amorphous 1:1:2 indium-gallium-zinc oxide, Zn atom (bonded to 4 O; to 5 O without the defect; 2.70 Å from the defect) at an O vacancy holding one H (charge +1; as H on metal; the missing O was bonded to 2 In and 2 Zn; nearest metals Zn at 1.7 Å, In at 2.2 Å, In at 2.5 Å, Zn at 2.7 Å and Ga at 3.2 Å)
functional: LAK on r2SCAN geometries
remark: such values missed their lab check; a learned potential made the glass
quadrupole coupling C_Q of ⁶⁷Zn: 19.9 MHz

4H-SiC, antisite Si on the C sublattice neighboring an O interstitial defect, C_h site, net magnetic moment 1 μB when the charge is -1 and 0 μB when it is -2
functional: DD-r2SCAN
remark: one charge is never the lowest (negative U); such values missed their lab check
emission width at 0 K (hole capture at charge -2): 0.41 eV